{"compound": "Hf6NO", "space_group": "R-3", "system": "at 1.5 GPa", "method": "optB88-vdW", "density of states within about 0.2 eV of the Fermi energy [states/eV per atom]": 0.520}
{"compound": "MoS2", "space_group": "R-3m", "method": "r2SCAN+SOC", "density of states within about 0.2 eV of the Fermi energy [states/eV per atom]": 0.408, "⟨v_F⟩ [10⁵ m/s]": 3.892}
{"compound": "LaCo2Ga2", "space_group": "P4/nmm", "method": "r2SCAN", "density of states within about 0.2 eV of the Fermi energy [states/eV per atom]": 0.619}
{"compound": "AlB2-type niobium diboride", "method": "r2SCAN", "density of states within about 0.2 eV of the Fermi energy [states/eV per atom]": 0.325, "⟨v_F⟩ [10⁵ m/s]": 8.587, "VRH shear modulus G [GPa]": 211.2, "Young's modulus (Voigt–Reuss–Hill average) [GPa]": 512.2, "single-crystal elastic constant C11 [GPa]": 609.3, "single-crystal elastic constant C12 [GPa]": 127.4, "expt.": "Young's modulus 630 GPa"}
{"compound": "Mg2LaAs2", "space_group": "P-3m1", "system": "+1.5% biaxial strain in the (0001) plane", "method": "mBEEF", "density of states within about 0.2 eV of the Fermi energy [states/eV per atom]": 0.410, "E_strained − E_unstrained [meV/atom]": 3.690, "average in-plane stress (tensile positive) [GPa]": 1.722}
{"compound": "BiSnGa", "space_group": "I4mm, no. 107", "system": "(100) plane strained biaxially by +1%", "method": "HSE06", "density of states within about 0.2 eV of the Fermi energy [states/eV per atom]": 0.398, "⟨v_F⟩ [10⁵ m/s]": 12.95, "average in-plane stress (tensile positive) [GPa]": 0.989}
{"compound": "MoWC2", "space_group": "P-6m2", "method": "WC", "density of states within about 0.2 eV of the Fermi energy [states/eV per atom]": 0.190, "⟨v_F⟩ [10⁵ m/s]": 5.125}
{"compound": "Mo₄W₃", "space_group": "Fmm2, no. 42", "system": "+1.6% strain along the [001] axis, no transverse cell relaxation", "method": "PBEsol", "density of states within about 0.2 eV of the Fermi energy [states/eV per atom]": 0.584, "E_strained − E_unstrained [meV/atom]": 5.414, "tension-positive uniaxial stress [GPa]": 7.217}
{"compound": "NiW₂TiSi₄", "space_group": "Pm, no. 6", "system": "under uniaxial strain of +1.2% in the [010] direction", "method": "HSE06", "density of states within about 0.2 eV of the Fermi energy [states/eV per atom]": 0.505}
{"compound": "RuZrNbN2", "space_group": "R3m", "system": "-2% uniaxial strain along [0001]", "method": "AM05", "density of states within about 0.2 eV of the Fermi energy [states/eV per atom]": 0.600}
{"compound": "AuNb", "space_group": "P4/mmm, no. 123", "system": "(001) plane strained biaxially by +1%", "method": "v2-sregTM", "density of states within about 0.2 eV of the Fermi energy [states/eV per atom]": 0.810, "⟨v_F⟩ [10⁵ m/s]": 5.294}
{"compound": "ReV₂S₄Se₂", "space_group": "P3m1, no. 156", "system": "using the Ta₂ReS₄Se₂ cell parameters", "method": "v2-sregTM", "density of states within about 0.2 eV of the Fermi energy [states/eV per atom]": 0.596, "spin polarization P close to the Fermi level [%]": 19.60, "largest local spin magnetic moment μ_spin [Bohr magnetons]": 1.115}